DFT results

DFT-r2SCAN predicts that YMoB$_4$ (space group Cmmm) has a density of 5.96 g/cm³, a cohesive energy of 6.42 eV/atom and a states at Fermi level of 0.05 per eV per atom.

r2SCAN+rVV10 gives Lu$_4$RhI$_5$ (space group C2/m) a density of 7.43 g/cm³, an energy above competing phases of 27 meV/atom, a cohesive energy of 4.36 eV/atom and a states at Fermi level of 0.17 per eV per atom.

DFT-r2SCAN predicts that AuSbBr4 (space group C2) has a density of 4.96 g/cm³, an energy above competing phases of 47 meV/atom and a cohesive energy of 2.35 eV/atom.

DFT-r2SCAN predicts that Nb$_2$MoSi$_2$ (space group C2/m) has a density of 7.11 g/cm³, an energy above competing phases of 204 meV/atom, a cohesive energy of 5.98 eV/atom and a states at Fermi level of 0.69 per eV per atom.

DFT-r2SCAN gives LiSnAs (space group Pca2$_1$) a density of 5.07 g/cm³ and a cohesive energy of 2.93 eV/atom.

DFT-r2SCAN predicts that Ta$_2$MoH$_2$ (space group C2/m) has a density of 13.53 g/cm³, a cohesive energy of 5.39 eV/atom and a states at Fermi level of 0.25 per eV per atom.

DFT-r2SCAN predicts that Cs$_2$CuAs (space group Cmcm) has a density of 4.80 g/cm³, an energy above competing phases of -28 meV/atom and a cohesive energy of 2.46 eV/atom.

r2SCAN+D4 predicts that Ti$_3$Te$_2$ (space group I4/mmm) has a density of 5.93 g/cm³, an energy above competing phases of 70 meV/atom and a states at Fermi level of 0.66 per eV per atom.